Computed values

| Compound | Space group | Theory | Result |
|---|---|---|---|
| MgHf$_4$Zr$_5$ | P4/mmm, no. 123 | DFT-r2SCAN | calculated bandgap energy 0.00 eV |
| Rb$_2$Pb$_2$Te$_2$Se | C2/m, no. 12 | r2SCAN+rVV10 | average partial charge on rubidium by Bader partitioning 0.80 e; average partial charge on lead by Bader partitioning 0.69 e; average partial charge on tellurium by Bader partitioning -0.92 e; average partial charge on selenium by Bader partitioning -1.15 e |